Relaxed structures from a DFT study of P on N's site at the threading screw (c-type) dislocation in AlN (P63mc)

They can include metastable forms and reference structures, such as a clean host or a free molecule. Learned potentials proposed many of the starting structures, and made any amorphous part.

The defect in the dipole's cell (Al336N335P), relaxed in r2SCAN:
672
Lattice="17.0646 -18.8737 2.4891 20.2065 18.8737 -2.4891 0 0 9.9566" pbc="T T T"
N 26.654 11.693 -1.425
N 17.409 11.648 -1.297
N 15.91 14.274 -1.252
N 20.477 11.695 -1.191
N 23.566 11.704 -1.236
N 18.947 14.395 -1.061
Al 14.243 9.863 -0.984
N 22.03 14.406 -1.033
Al 26.678 9.89 -0.889
Al 15.803 7.209 -0.813
Al 25.115 7.206 -0.78
Al 15.837 12.496 -0.764
N 20.491 17.108 -0.768
Al 18.901 7.185 -0.652
Al 17.368 9.863 -0.742
Al 23.567 9.898 -0.7
Al 25.132 12.586 -0.676
Al 17.342 4.498 -0.568
Al 23.543 4.538 -0.573
Al 21.998 7.209 -0.642
Al 20.46 9.891 -0.649
Al 18.922 12.576 -0.592
Al 22.024 12.588 -0.563
Al 20.444 4.501 -0.498
Al 17.388 15.263 -0.459
Al 20.482 15.278 -0.36
N 34.391 1.802 -0.224
N 4.915 4.512 -0.099
N 31.253 1.856 0.005
Al 1.811 0.889 0.107
Al 4.905 0.888 0.1
N 7.979 4.62 0.106
Al 14.112 -0.922 0.186
Al 35.973 0.883 0.168
N 9.337 2.082 0.182
N 32.834 4.513 0.21
Al 7.945 0.93 0.256
Al 32.788 0.903 0.297
N 9.597 7.209 0.419
Al 15.769 -3.581 0.479
Al 25.117 -3.513 0.487
Al 6.454 3.6 0.49
N 11.072 -4.5 0.594
N 11.158 4.506 0.595
N 11.16 9.888 0.579
Al 11.064 1.506 0.679
N 29.715 4.487 0.66
N 29.85 -4.521 0.793
Al 12.669 -3.527 0.816
Al 7.977 6.352 0.82
N 12.709 7.201 0.777
Al 26.61 -6.326 0.934
P 27.72 -1.366 0.867
Al 31.314 3.513 0.895
Al 9.446 3.777 0.891
N 28.191 7.192 0.851
N 14.269 9.88 0.915
N 12.872 1.963 1.035
N 26.639 9.883 1.01
N 7.99 -4.478 1.053
Al 28.161 -3.815 1.131
N 26.622 4.479 1.059
N 14.277 4.551 1.097
N 15.818 7.202 1.086
N 25.083 7.194 1.116
N 15.83 12.576 1.129
Al 11.138 -6.283 1.171
N 9.579 -1.725 1.221
Al 30.021 -1.488 1.163
N 28.185 1.671 1.234
Al 11.116 6.303 1.182
N 18.899 7.18 1.248
N 17.371 9.888 1.156
N 23.546 9.903 1.199
N 25.101 12.603 1.225
Al 9.58 -8.985 1.306
N 31.731 -2.039 1.313
N 17.339 4.47 1.331
N 23.528 4.486 1.328
Al 29.778 6.271 1.258
N 21.987 7.195 1.258
Al 12.676 8.989 1.349
N 20.454 9.899 1.251
N 18.919 12.603 1.307
N 22.009 12.607 1.336
Al 29.77 -6.338 1.354
N 4.918 -4.468 1.35
N 20.433 4.474 1.403
Al 28.226 8.981 1.447
N 17.375 15.303 1.434
Al 8.027 -6.293 1.544
Al 9.576 -3.608 1.506
N 6.443 -1.768 1.532
N 25.064 1.76 1.463
Al 28.201 3.572 1.523
Al 14.248 11.661 1.532
N 20.468 15.305 1.538
N 15.763 1.746 1.565
N 18.872 1.766 1.637
N 21.981 1.764 1.609
Al 12.7 3.681 1.561
Al 14.236 6.338 1.584
Al 26.664 6.293 1.592
Al 15.799 8.992 1.644
N 3.371 -1.764 1.682
N 34.497 -1.757 1.687
Al 25.111 8.988 1.697
Al 26.662 11.655 1.658
Al 31.433 -3.757 1.794
Al 17.336 6.29 1.81
Al 23.551 6.304 1.822
Al 18.904 8.982 1.807
Al 22.007 8.996 1.825
Al 17.363 11.673 1.786
Al 23.567 11.688 1.842
Al 15.809 14.362 1.826
Al 6.483 -3.603 1.918
N 23.602 -0.954 1.942
N 20.431 -0.924 1.939
Al 15.767 3.603 1.906
Al 25.104 3.614 1.883
Al 20.445 6.292 1.892
Al 20.462 11.687 1.886
N 17.299 -0.932 1.967
N 1.807 0.929 2.009
N 4.908 0.936 2.006
Al 18.878 3.598 2.049
Al 21.988 3.598 2.036
Al 18.91 14.379 2.016
Al 22.019 14.381 2.046
Al 3.377 -3.595 2.088
N 14.09 -0.977 2.105
Al 26.53 0.84 2.098
N 7.952 0.948 2.122
N 35.961 0.931 2.067
N 18.876 -3.614 2.235
N 22 -3.621 2.239
Al 7.892 -0.879 2.229
Al 10.672 -0.701 2.212
Al 14.131 0.944 2.179
N 32.762 0.942 2.227
N 18.869 -14.373 2.341
N 26.826 -1.11 2.328
Al 4.909 -0.905 2.347
Al 29.184 0.549 2.325
Al 17.309 0.908 2.314
Al 20.423 0.91 2.324
Al 23.52 0.9 2.272
Al 20.464 17.071 2.311
N 15.746 -14.376 2.433
N 20.433 -6.295 2.429
N 15.754 -3.619 2.374
N 25.133 -3.642 2.411
Al 1.825 -0.904 2.398
Al 32.913 -0.945 2.369
Al 36.01 -0.906 2.422
N 10.982 1.016 2.449
N 6.473 3.627 2.396
N 17.315 -11.688 2.516
N 20.426 -11.676 2.49
N 18.874 -8.989 2.517
N 17.32 -6.3 2.48
N 23.553 -6.304 2.536
N 23.523 -11.642 2.615
N 15.767 -9.002 2.626
N 21.982 -8.975 2.557
Al 18.867 -1.783 2.633
Al 21.988 -1.787 2.615
N 14.201 -11.677 2.689
N 14.211 -6.339 2.681
N 12.639 -3.679 2.721
Al 15.736 -1.77 2.71
Al 3.358 1.787 2.688
N 9.549 3.705 2.749
N 8.023 6.332 2.72
N 25.103 -8.992 2.754
N 26.661 -6.329 2.832
Al 25.092 -1.836 2.794
Al 6.439 1.791 2.783
Al 34.389 1.768 2.814
N 31.275 3.65 2.808
Al 17.318 -15.293 2.887
Al 20.422 -15.291 2.865
N 12.646 -8.992 2.877
Al 20.433 -4.475 2.891
Al 14.208 -15.3 3.049
Al 18.875 -12.596 3.038
N 11.079 -11.679 2.984
Al 17.329 -4.479 2.95
Al 23.539 -4.484 2.976
N 28.245 -3.746 2.98
N 29.861 -1.114 2.979
Al 4.907 4.489 2.977
Al 15.772 -12.599 3.136
Al 21.969 -12.583 3.088
Al 17.333 -9.9 3.142
Al 20.426 -9.885 3.11
Al 18.882 -7.183 3.062
Al 21.977 -7.174 3.096
N 11.089 -6.301 3.072
Al 9.489 1.86 3.051
N 11.156 6.282 3.082
Al 23.513 -9.867 3.235
N 9.539 -8.987 3.204
Al 15.791 -7.207 3.185
N 29.803 -6.314 3.25
Al 14.243 -4.539 3.165
Al 7.973 4.528 3.237
N 29.734 6.303 3.158
N 12.712 8.972 3.249
Al 14.23 -9.894 3.319
Al 25.072 -7.199 3.301
Al 12.723 -1.959 3.311
Al 32.877 4.513 3.253
N 28.195 8.998 3.346
Al 12.67 -12.59 3.374
N 7.965 -6.324 3.445
Al 26.62 -4.543 3.365
N 9.431 -3.717 3.376
Al 31.305 1.914 3.383
N 28.048 3.742 3.392
N 14.274 11.671 3.425
Al 26.633 -9.878 3.5
Al 12.682 -7.204 3.469
Al 28.283 -1.954 3.466
N 12.662 3.526 3.457
N 14.247 6.272 3.478
N 26.601 6.353 3.493
Al 9.563 7.194 3.49
N 15.815 8.973 3.54
Al 11.124 -9.899 3.611
Al 28.193 -7.202 3.644
N 25.083 9.012 3.596
N 26.643 11.679 3.558
Al 11.104 -4.514 3.66
N 31.341 -3.589 3.672
Al 11.07 4.5 3.693
Al 29.73 4.505 3.713
N 17.346 6.268 3.707
N 23.523 6.308 3.72
N 18.912 8.978 3.704
N 21.999 9.001 3.724
Al 11.126 9.881 3.662
N 17.379 11.68 3.679
N 23.558 11.71 3.742
N 15.84 14.389 3.702
Al 9.573 -7.208 3.828
N 6.439 -3.569 3.828
N 10.965 -1.362 3.803
N 29.534 1.365 3.845
N 15.776 3.561 3.796
N 25.038 3.619 3.779
N 20.44 6.28 3.79
N 20.466 11.7 3.786
Al 29.755 -4.555 3.906
N 18.872 3.573 3.946
N 21.961 3.58 3.934
Al 12.662 7.187 3.867
Al 28.215 7.208 3.919
N 18.922 14.402 3.919
N 22.023 14.411 3.946
N 3.352 -3.566 3.987
N 26.456 0.877 3.991
Al 14.235 9.873 3.993
N 7.91 -0.86 4.075
N 14.11 0.864 4.092
Al 26.667 9.884 4.092
Al 7.977 -4.591 4.17
Al 9.291 -2.052 4.205
N 4.89 -0.871 4.246
N 17.289 0.875 4.205
N 20.393 0.879 4.22
N 23.456 0.871 4.162
Al 12.435 1.757 4.244
Al 27.874 2.067 4.178
Al 14.191 4.484 4.15
Al 26.587 4.613 4.174
Al 15.777 7.184 4.163
Al 25.085 7.235 4.199
Al 17.348 9.877 4.229
Al 15.803 12.567 4.186
N 20.477 17.108 4.209
N 1.807 -0.874 4.296
N 32.835 -0.877 4.276
N 35.973 -0.876 4.317
Al 18.884 7.188 4.323
Al 21.985 7.212 4.334
Al 20.45 9.894 4.328
Al 23.556 9.908 4.278
Al 25.128 12.589 4.302
Al 4.914 -4.498 4.429
Al 31.171 -1.739 4.4
Al 17.305 4.492 4.406
Al 23.507 4.537 4.399
Al 18.91 12.582 4.385
Al 22.017 12.592 4.415
N 18.864 -1.818 4.528
N 21.945 -1.828 4.503
Al 20.418 4.503 4.479
Al 17.359 15.266 4.526
N 15.79 -1.828 4.605
N 3.384 1.814 4.588
Al 15.692 1.801 4.585
Al 24.98 1.866 4.563
Al 20.472 15.279 4.616
N 25.029 -1.851 4.657
Al 6.441 -1.803 4.671
Al 34.398 -1.812 4.741
N 6.521 1.814 4.684
Al 18.84 1.809 4.709
Al 21.938 1.818 4.704
N 34.434 1.823 4.711
N 17.314 -15.259 4.788
N 20.428 -15.258 4.766
N 17.326 -4.511 4.85
N 20.434 -4.503 4.793
Al 3.359 -1.803 4.768
N 14.191 -15.263 4.946
N 18.877 -12.577 4.938
N 23.551 -4.518 4.881
N 9.702 1.861 4.908
N 4.939 4.502 4.879
N 15.76 -12.579 5.036
N 21.986 -12.567 4.989
N 17.329 -9.899 5.042
N 20.436 -9.883 5.011
N 18.883 -7.197 4.963
N 21.995 -7.19 4.997
Al 17.329 -0.884 5.039
Al 20.407 -0.887 5.011
Al 23.464 -0.88 5.013
N 23.543 -9.873 5.134
N 15.788 -7.232 5.084
N 14.265 -4.618 5.06
N 12.908 -2.079 5.145
Al 1.824 0.89 5.085
Al 4.939 0.885 5.09
Al 35.993 0.89 5.133
N 8.056 4.519 5.128
Al 17.318 -17.086 5.201
N 14.21 -9.885 5.219
N 25.111 -7.207 5.2
N 26.684 -4.547 5.25
Al 14.297 -0.926 5.215
Al 26.537 -0.868 5.222
Al 8.132 0.926 5.185
N 31.479 2.006 5.239
N 32.891 4.586 5.152
N 12.648 -12.554 5.267
Al 18.881 -3.58 5.316
Al 21.98 -3.579 5.322
N 28.087 -1.857 5.253
Al 32.936 0.917 5.327
Al 18.873 -14.393 5.419
N 26.669 -9.886 5.398
N 12.652 -7.208 5.37
Al 15.788 -3.597 5.441
N 9.609 7.196 5.388
Al 15.766 -14.399 5.51
N 11.094 -9.889 5.511
N 28.239 -7.206 5.543
Al 20.431 -6.279 5.507
Al 25.084 -3.615 5.492
Al 6.478 3.583 5.485
Al 17.329 -11.7 5.593
Al 20.424 -11.687 5.568
Al 18.881 -8.988 5.594
Al 21.974 -8.976 5.638
Al 17.338 -6.289 5.555
Al 23.532 -6.286 5.62
N 11.091 -4.504 5.558
N 11.175 4.502 5.587
N 29.725 4.523 5.613
N 11.159 9.876 5.561
Al 23.511 -11.668 5.703
Al 15.794 -9.008 5.706
N 9.543 -7.198 5.728
Al 11.184 -1.499 5.652
Al 29.741 1.414 5.74
Al 14.23 -11.685 5.762
Al 25.078 -8.991 5.833
Al 14.269 -6.351 5.774
N 29.79 -4.501 5.784
Al 9.577 3.531 5.812
Al 8.016 6.296 5.791
N 12.704 7.185 5.763
N 28.189 7.224 5.822
Al 26.636 -6.311 5.916
Al 12.8 -3.775 5.85
Al 31.41 3.733 5.919
N 14.274 9.852 5.89
Al 12.68 -8.999 5.954
Al 28.178 -3.539 6.034
N 9.377 -1.959 6.016
N 27.969 2.017 5.992
N 14.26 4.481 6.032
N 26.649 9.914 5.992
Al 11.122 -11.685 6.064
Al 11.134 -6.303 6.136
N 7.974 -4.547 6.073
N 26.584 4.598 6.077
N 15.809 7.176 6.057
N 25.068 7.241 6.1
N 17.376 9.862 6.126
N 15.868 12.51 6.083
N 12.672 1.732 6.193
Al 11.112 6.282 6.172
Al 29.781 6.315 6.223
N 18.895 7.179 6.222
N 21.971 7.221 6.233
N 20.452 9.904 6.228
N 23.544 9.922 6.178
N 25.114 12.618 6.201
Al 9.578 -8.992 6.28
Al 29.749 -6.299 6.338
N 4.912 -4.462 6.329
N 17.332 4.474 6.308
N 23.475 4.559 6.293
Al 12.678 8.975 6.326
N 18.929 12.596 6.286
N 22.017 12.612 6.315
N 31.23 -1.684 6.417
N 24.939 1.948 6.425
N 20.419 4.487 6.378
Al 28.233 9.007 6.426
N 17.404 15.289 6.434
Al 8.019 -6.337 6.547
Al 9.55 -3.678 6.535
N 15.8 1.774 6.489
Al 12.674 3.612 6.487
Al 28.181 3.74 6.538
Al 14.228 6.291 6.537
Al 14.272 11.624 6.497
N 20.488 15.306 6.514
N 34.439 -1.774 6.637
N 6.488 -1.74 6.567
N 18.867 1.775 6.609
N 21.945 1.794 6.599
Al 26.651 6.375 6.598
Al 15.801 8.968 6.615
Al 26.687 11.696 6.636
Al 31.313 -3.594 6.657
N 3.378 -1.76 6.668
Al 25.112 9.025 6.682
Al 17.336 6.288 6.787
Al 23.531 6.35 6.803
Al 18.91 8.974 6.783
Al 22.005 9.011 6.804
Al 17.389 11.633 6.759
Al 23.577 11.702 6.821
Al 15.895 14.239 6.799
Al 6.486 -3.599 6.898
N 17.315 -0.931 6.945
N 20.373 -0.922 6.913
N 23.347 -0.909 6.886
Al 15.769 3.606 6.882
Al 25.043 3.73 6.861
Al 20.441 6.299 6.869
Al 20.473 11.687 6.865
N 26.122 -0.58 6.974
N 1.826 0.929 6.985
N 4.949 0.937 6.984
N 35.987 0.933 7.035
Al 26.556 1.223 6.961
Al 18.876 3.603 7.023
Al 21.977 3.622 7.017
Al 18.942 14.369 6.998
Al 22.038 14.384 7.024
N 17.331 -17.059 7.099
Al 3.376 -3.592 7.07
N 14.288 -0.94 7.08
N 8.157 0.983 7.105
N 18.875 -3.616 7.219
N 21.982 -3.616 7.23
Al 8.12 -0.942 7.174
Al 11.563 0.719 7.18
Al 14.348 0.887 7.188
Al 23.523 0.936 7.229
N 32.924 0.939 7.196
N 18.882 -14.374 7.32
N 15.77 -3.623 7.347
Al 4.941 -0.903 7.329
Al 32.929 -0.894 7.317
Al 17.334 0.91 7.287
Al 20.418 0.914 7.297
Al 20.501 17.071 7.287
N 15.765 -14.369 7.411
N 20.434 -6.303 7.408
N 25.101 -3.637 7.38
N 11.267 -0.999 7.417
Al 1.827 -0.904 7.375
Al 35.992 -0.906 7.385
N 6.494 3.623 7.38
N 17.324 -11.686 7.494
N 20.437 -11.682 7.469
N 18.88 -8.993 7.495
N 21.99 -8.987 7.538
N 17.326 -6.306 7.457
N 23.548 -6.306 7.522
Al 29.979 -0.782 7.508
N 23.546 -11.674 7.6
N 15.775 -8.996 7.606
Al 18.854 -1.784 7.621
Al 21.894 -1.78 7.623
Al 24.851 -1.791 7.555
N 29.822 1.005 7.599
N 14.219 -11.654 7.662
N 25.105 -9.003 7.731
N 14.226 -6.327 7.675
N 12.696 -3.698 7.709
Al 15.796 -1.787 7.734
Al 3.381 1.786 7.662
Al 6.509 1.773 7.718
N 9.606 3.685 7.718
N 8.036 6.342 7.683
Al 20.437 -15.293 7.844
N 26.658 -6.345 7.811
Al 34.45 1.78 7.831
N 31.331 3.688 7.78
Al 17.331 -15.292 7.867
N 12.651 -8.981 7.854
Al 17.334 -4.489 7.927
Al 20.426 -4.485 7.871
Al 14.228 -15.283 8.019
Al 18.882 -12.596 8.017
N 11.093 -11.66 7.966
Al 18.884 -7.189 8.042
N 11.095 -6.275 8.037
Al 23.527 -4.485 7.966
N 28.303 -3.837 7.963
Al 12.754 -1.853 8.011
Al 4.918 4.483 7.958
Al 15.781 -12.591 8.112
Al 21.98 -12.594 8.071
Al 17.337 -9.898 8.122
Al 20.431 -9.89 8.09
Al 21.977 -7.183 8.077
Al 31.392 1.84 8.11
N 11.159 6.303 8.073
N 29.75 6.306 8.124
Al 23.523 -9.888 8.212
N 9.545 -8.964 8.182
Al 15.8 -7.204 8.172
N 29.822 -6.364 8.237
Al 14.27 -4.525 8.193
Al 8.002 4.541 8.166
N 12.713 8.984 8.226
Al 14.239 -9.879 8.299
Al 25.07 -7.209 8.273
Al 26.622 -4.551 8.29
Al 9.518 1.962 8.304
Al 32.909 4.513 8.273
N 28.201 8.993 8.325
Al 12.701 -12.545 8.357
Al 12.686 -7.192 8.442
N 8.006 -6.263 8.442
N 9.586 -3.516 8.432
N 28.243 3.603 8.425
N 12.817 3.722 8.358
N 14.287 6.326 8.439
N 14.294 11.651 8.398
Al 26.633 -9.893 8.476
N 31.493 -3.765 8.531
N 26.647 6.306 8.491
Al 9.565 7.2 8.473
N 15.831 8.982 8.516
Al 11.13 -9.879 8.591
Al 28.196 -7.21 8.621
Al 28.408 -2.185 8.626
N 25.099 9.001 8.578
Al 11.124 9.883 8.637
Al 11.178 -4.496 8.658
Al 11.143 4.513 8.652
Al 29.828 4.522 8.716
N 17.362 6.273 8.69
N 23.535 6.312 8.701
N 18.926 8.969 8.684
N 22.006 8.999 8.703
Al 9.591 -7.185 8.819
Al 29.856 -4.609 8.848
N 6.472 -3.553 8.788
Al 26.601 -0.619 8.813
N 26.728 1.215 8.834
N 11.277 1.37 8.781
N 15.812 3.574 8.793
N 25.067 3.657 8.754
N 20.454 6.278 8.77
Al 12.678 7.201 8.833
N 18.9 3.573 8.924
N 21.991 3.589 8.917
Al 28.236 7.2 8.909
N 3.375 -3.564 8.967
N 14.336 0.866 9.037
Al 8.061 -4.479 9.128
N 8.136 -0.858 9.087
N 23.576 0.909 9.129
Al 28.476 1.786 9.098
Al 26.693 4.508 9.129
Al 14.275 4.589 9.15
Al 9.815 -1.753 9.232
N 30.003 -1.498 9.236
N 4.952 -0.869 9.221
N 32.993 -0.882 9.178
N 17.359 0.875 9.187
N 20.447 0.882 9.197
Al 12.955 2.053 9.179
N 1.839 -0.873 9.272
N 36.029 -0.871 9.28
Al 4.947 -4.484 9.405
Al 31.694 -2.131 9.426
N 18.862 -1.809 9.522
N 21.991 -1.794 9.524
N 25.119 -1.744 9.457
Al 25.133 1.903 9.512
Al 6.554 -1.795 9.585
N 15.723 -1.81 9.636
N 3.359 1.816 9.561
N 6.447 1.83 9.614
Al 15.81 1.806 9.626
N 20.44 -15.258 9.743
Al 3.401 -1.8 9.737
Al 34.495 -1.803 9.743
Al 18.896 1.808 9.693
Al 22.01 1.815 9.659
N 17.326 -15.259 9.767
N 17.309 -4.5 9.829
N 20.439 -4.493 9.771
N 14.213 -15.258 9.923
N 18.881 -12.574 9.917
N 18.879 -7.188 9.943
N 23.583 -4.476 9.865
N 12.542 -1.858 9.867
N 15.766 -12.572 10.013
N 21.991 -12.571 9.97
N 17.325 -9.887 10.022
N 20.437 -9.878 9.99
N 21.998 -7.177 9.976
Al 17.306 -0.88 10.031
Al 20.426 -0.875 10
Al 23.577 -0.854 9.977
N 23.541 -9.873 10.109
N 15.767 -7.199 10.069
N 14.19 -4.516 10.084
Al 17.335 -17.089 10.18
N 14.21 -9.877 10.198
N 25.102 -7.211 10.172
N 26.667 -4.559 10.194
N 12.664 -12.553 10.256
N 12.64 -7.195 10.34
Al 18.877 -3.577 10.293
Al 21.992 -3.568 10.299
Al 18.882 -14.392 10.397
N 26.666 -9.882 10.377
Al 15.779 -14.391 10.487
Al 20.428 -11.685 10.546
N 11.097 -9.88 10.489
N 28.233 -7.198 10.525
Al 17.331 -6.279 10.538
Al 20.431 -6.271 10.487
Al 17.332 -11.692 10.572
Al 18.881 -8.981 10.574
Al 21.976 -8.969 10.614
Al 23.539 -6.265 10.594
Al 14.239 -11.677 10.748
Al 23.517 -11.668 10.673
Al 15.787 -8.988 10.686
N 9.548 -7.188 10.715
Al 14.231 -6.295 10.747
Al 25.073 -8.992 10.811
Al 12.681 -8.985 10.933
Al 11.133 -11.676 11.041
N 17.313 -17.061 12.081
